Simulation summary

crystal  space group  system  method  result
Al3 Pt4 Sc1  #166  neutral platinum-on-scandium antisite defect (Pt_Sc), 32-atom cell  N12  density of states N(E) averaged over approximately EF ± 0.4 eV 0.344 states/eV per atom
Sn4As3S  Cmmm  Fe substituting for Sn (next to 5 As and 1 S), 1 in 16  r2SCAN  density of states N(E) averaged over approximately EF ± 0.4 eV 0.381 states/eV per atom; near-EF spin polarization -3.80 %; total spin magnetic moment of the cell 3.177 μB; largest local magnetic moment (spin contribution) 3.296 μB